First-principles data

Hf2Co6B [Fm-3m, #225] was studied in DFT (r2SCAN), where its V/N equals 12 Å³/atom.

Within hybrid DFT (HSE06), Ge2MgSb7Te14 [Cm] (far pair) (remark: doubtful: the cells may differ in a second way, such as a distortion that only some of them made, so their differences needn't come from the stated change) is found to have a calculated largest energy gap near the Fermi level of 0.621 eV.

Within HSE03, a (0 1 0) slab of MgCuInTe3 [Cm, #8] (slab thickness = 8.9 Å) is found to have a calculated bandgap energy of 1.9 eV.

Within hybrid DFT (HSE06), a neutral As_Sb center (site 2 of 5) in Ga5Al2As2Sb5 [P1, #1] (vs. pure elements, 28 atoms/cell) (remark: doubtful: it includes the strain energy of another functional's geometry) is found to have a defect formation enthalpy ΔHf of -0.4 eV.

A (1 0 0) slab of PbBiO2F [P21/m, #11] (slab thickness = 12.3 Å) was studied in hybrid DFT (HSE06), where its surface energy per unit area equals 0.2 J/m2.

Within DFT (r2SCAN), La3Li3Bi2Sb2 [I-4] is found to have a formation enthalpy of -1.0 eV atom⁻¹.

An In_Y center in Y2MnS4 [I41/amd, #141] (1 of 8 replaced) was studied in DFT-LDA, where its calculated largest energy gap near the Fermi level equals 0.990 eV and its calculated ε(lowest unoccupied) − ε(highest occupied) equals 0.990 eV.

The (10-11) surface of Fe3Ga2 [R-3m] (4.2 Å film) was studied in DFT (r2SCAN), where its density of states within about 0.2 eV of the Fermi energy equals 0.537 states/eV per atom and its largest single-site spin moment (m_max) equals 3.020 μ_B.

Within DD-r²SCANH, a Ge_Zn center in B3 ZnO (1 of 16 replaced) is found to have a calculated largest energy gap near the Fermi level of 1.541 eV and a calculated ε(lowest unoccupied) − ε(highest occupied) of 1.007 eV. Experimentally, undoped ZnO (zinc blende, F-43m) has a band gap of 3.27 eV.

Within DFT (PBEsol), HfTiGa4Al6 [I-42m, #121] is found to have a density of states within about 0.4 eV of the Fermi energy of 0.428 states/eV per atom and a highest phonon frequency at q = 0 for the cell used in the calculation of 336.6 cm⁻¹.

Within DFT (r2SCAN), a neutral Zn vacancy (12-fold site) in Mg7YZn5 [Cm] (26-atom cell) is found to have a mean radial displacement of the defect's first coordination shell (positive outward) of -0.001 angstrom and a maximum change in position of a host atom of 0.160 angstrom.

LaRu2GeN [Cmcm, #63] was studied in DFT (PBEsol), where its formation enthalpy equals -0.7 eV atom⁻¹.